Calculated properties

formula, case, theory, remark, energy of the vertical -1 → -2 charge transition level measured from the valence band edge of amorphous InGaZn₄O₇ [eV], Franck-Condon relaxation energy in charge state -2 after the vertical transition from -1 [eV], ΔQ between the relaxed geometries of charge states -1 and -2 [amu^½ Å]
oxygen interstitial close to the amorphous Al₂O₃/amorphous InGaZn₄O₇ interface, "7.0 Å into the amorphous InGaZn4O7 from interface 2, bonded to 1 In + 3 Zn at charge +2, bonded to 1 Ga + 2 In + 1 Zn at charge -2", HSE, one site in one model; a metastable level; the glass itself may hold the carrier; the defect moves or rebonds away from this site; not converged with the cell's size; this method missed its lab check; includes rebonding, 2.69, 1.77, 12.3
oxygen interstitial close to the amorphous HfO₂/amorphous InGaZn₄O₇ interface, "3.3 Å into the amorphous InGaZn4O7 from interface 1, bonded to 1 O + 2 Zn at charge 0, bonded to 1 Hf + 3 Zn at charge -2", HSE, one site in one model; a metastable level; includes a wider rearrangement of the stack; the defect moves or rebonds away from this site; not converged with the cell's size; its depth differs with its charge; this method missed its lab check; includes rebonding, 2.64, 1.45, 8.2